Simulation summary

According to r²SCAN, fluorine diffusing interstitially in baddeleyite-type hafnia (path: the lowest for long-range travel within one plane, charge -1) (remark: it may have changed its form; not checked against measurements) has a migration energy at -2% biaxial strain in the (001) plane of 1.754 eV and a migration energy at +2% biaxial strain in the (001) plane of 1.227 eV.